Simulation summary

Formula, Case, Method, Remark, d(F–Al) [angstrom]
AlN(0001) with 3/4 ML of F (1 ML = one per top-layer Al atom), "surface F atom (bonded to Al; 0.1 Å below the adsorbate-free surface's top heavy atom; one of 2 alike) beside intact adsorbed HF, coverage = 1.00/nm2", r2SCAN+rVV10, "the slab has an unscreened polarization field; partly dissociated, with a bond stretched by over 18%; a bond of the surface opens", 1.67